First-principles data

* Zn2SnGeO6 (R3), +0.8% biaxial strain in the (10-10) plane: PBEsol (remark: doubtful) hole conductivity effective mass (directional harmonic mean) 2.553 m0
* CdZnTe2 (P-4m2): PBEsol hole conductivity effective mass (directional harmonic mean) 0.156 m0
* Mg3ZnO4 (Pm-3m), +1.5% shear strain between [001] and [110]: PBE (remark: doubtful) hole conductivity effective mass (directional harmonic mean) 0.817 m0
* SnSi7C8 (R3m), +3.6% shear strain between [0001] and [1-100]: GFN1-xTB (tight binding) hole conductivity effective mass (directional harmonic mean) 1.303 m0
* Li2TiWO6 (R3): LDA+U hole conductivity effective mass (directional harmonic mean) 1.933 m0
* KMgSb (P4/nmm), -3% biaxial strain in the (110) plane: PBE (remark: doubtful) hole conductivity effective mass (directional harmonic mean) 0.529 m0
* ZnPbSn2O6 (Cm): PW91 (remark: doubtful) hole conductivity effective mass (directional harmonic mean) 1.868 m0
* InGaSe2, free-standing 2D crystal, -0.75% biaxial strain in its plane: PBEsol hole conductivity effective mass (directional harmonic mean) 3.853 m0